Computed values

PBEsol run on Ag3CuS2 (I41/a), -1.6% biaxial strain in the (001) plane (remark: doubtful: the result may have an error that comes from the set-up or the analysis) finished: CBM effective mass = 0.80 m₀
PBEsol run on As2CaO8Ti (C2/m) (remark: doubtful) finished: CBM effective mass = 1.16 m₀
r²SCAN+rVV10 run on HgSe3Zn2 (P1), constrained to the Zn2HgS3 lattice finished: CBM effective mass = 0.43 m₀
HSE06 run on InO6SbSc2 (R3) (remark: doubtful) finished: CBM effective mass = 1.53 m₀
N12 run on Cl6CoSn (R-3) finished: CBM effective mass = 2.52 m₀
r2SCAN run on AuCsS2 (Cmcm) finished: CBM effective mass = 0.73 m₀
PBEsol run on AsCs2Mg4Rb2Sb3 (I4mm), constrained to the Cs2K2Mg4Sb3As lattice finished: CBM effective mass = 0.30 m₀
LDA run on AuCl3 (P21/c), ε_biax = +1% in the (001) plane finished: CBM effective mass = 1.80 m₀
r²SCAN+D3(BJ) run on C4Cl4S3 (P-1), at 3 GPa finished: CBM effective mass = 1.43 m₀
r²SCAN+rVV10 run on SrMgPF (P4/nmm) finished: CBM effective mass = 0.45 m₀
HSE06+D3 run on CS2 (Pbcn) (remark: doubtful) finished: CBM effective mass = 1.52 m₀
r2SCAN run on O8PbZn7 (P3m1), ε_biax = +1.5% in the (0001) plane finished: CBM effective mass = 0.59 m₀
GAM run on As4CsN3O6 (P6/mmm), [1-100]–[11-20] shear strain: +1.8% finished: CBM effective mass = 0.45 m₀
r2SCAN run on AgLiPb2S3 (Cm), constrained to the NaLiPb2S3 lattice finished: CBM effective mass = 0.39 m₀
PBEsol run on Au2NaRb3Sb2 (Pm), constrained to the K3NaAu2Sb2 lattice finished: CBM effective mass = 0.31 m₀
SCAN run on InAl2P3 (C2/m) (remark: doubtful) finished: CBM effective mass = 0.25 m₀